Pd₃Ge [I4/mcm], silver substituting for palladium (AgPd) (13-fold site), 1 in 24 / DFT (LDA) (remark: doubtful: it includes the strain energy of another functional's geometry) / substitutional energy: 0.71 eV
YSiTe₃ [P3̄1m], 2D sheet, 1 layer / optB88-vdW / ionization energy: 5.82 eV
AlIn₅Ga₂Te₂Se₆ [Pm] / r2SCAN+D3(BJ) (remark: doubtful: it includes the strain energy of another functional's geometry) / excess enthalpy over a mechanical mixture of R3m In₃GaTeSe₃ and R3m Al₃GaTeSe₃: -3.254 meV per atom
NaBH₃ [P1̄], neutral boron interstitial (Bᵢ), 60-atom cell / hybrid DFT (HSE06) / maximum host-atom displacement: 1.894 angstrom
Ti₃TaCoAl₅ [P4mm], (110) surface, 7.9 Å film / DFT (PBEsol) / surface energy: 2.02 J/m^2
Lu₃AlO₆ [R3̄] / hybrid DFT (HSE06) / theoretical widest band gap in the vicinity of the Fermi level: 6.139 eV / theoretical energy gap between occupied and unoccupied states: 6.139 eV
BaSr₂Ca₄ [P3m1], (112̄0) surface, 8.0 Å film / AM05 / E_vac − E_F: 1.06 eV
MoNiAu₂ [P4mm], (110) surface, 3.9 Å film / r2SCAN+rVV10 / E_vac − E_F: 4.86 eV
HgP2 [Pna21], Cd substituting for Hg, 6.25% Cd / DFT (r2SCAN) / theoretical widest band gap in the vicinity of the Fermi level: 1.458 eV / theoretical energy gap between occupied and unoccupied states: 1.458 eV
PaP2 [P4/nmm] / rMS-RPBEl / DOS within ~0.4 eV of E_F: 0.677 states/eV per atom
ThFe₂Ge₂ [I4/mmm], (101) surface, 3.8 Å film / hybrid DFT (HSE06) (remark: doubtful: it includes the strain energy of another functional's geometry) / surface energy: 0.71 J/m^2
In₂AlSb₃ [Cmc2₁], (100) surface, 8.9 Å film / HISS / E_vac − E_F: 4.66 eV
MgY4Ga3 [P4/mmm], Cd substituting for Mg, 1 in 4 / DFT (LDA) (remark: doubtful: it includes the strain energy of another functional's geometry) / substitutional energy: -0.62 eV
RhCo₂ [P4/nmm], (100) surface, 10.3 Å film / DFT (r2SCAN) / total magnetic moment per atom: 1.52 μ_B/atom
A-type lutetium oxide [P3̄m1] / hybrid DFT (HSE06) / theoretical E_gap: 5.47 eV [measured: Lu2O3 (cubic, Ia-3): band gap 5.8 eV]
Ca₂AgIn [Fm3̄m], (110) surface, 7.9 Å film / DFT (r2SCAN) / E_vac − E_F: 3.32 eV